First-principles data

an O vacancy with added S near the interface of amorphous SiO2 on amorphous InGaZnO4 (model 2), 0.4 Å into the amorphous SiO2 from interface 1; TASK (remark: one site in one model; one charge is only metastable; includes a wider rearrangement of the stack; the same calculation in HSE06 missed its lab check); transition level above valence band of amorphous InGaZnO4 (+1/0) -0.16 eV